Task: estimate the r2SCAN meta-GGA result for ScAlN2 [Pmmn] (+3% [100] uniaxial strain).
Answer: atomic volume 10 Å3/atom

Q: What does MACE-MPA-0 (machine-learned potential) give for Zr5Li [P4/mmm]?
A: The atomic volume is 22 Å3/atom.

Task: estimate the HSE06 hybrid DFT result for Ti2Pt2NiCuZn2 [P-4m2].
Answer: atomic volume 14 Å3/atom

Q: What does DFT (PBEsol) give for Hg2Zn2Se3Te [Cm]?
A: The atomic volume is 27 Å3/atom.